Computed values

rev-vdW-DF2 predicts that HCOOH* → CHOH* + O* on Ru(0001) precovered with 2.0 CH₂CHCHCH₂/nm² (1.02 nm² cell) (remark: this method missed its lab check on clean surfaces' barriers; an adsorbed state may be short-lived) has an activation barrier for the back reaction starting from separately adsorbed products of 1.18 eV.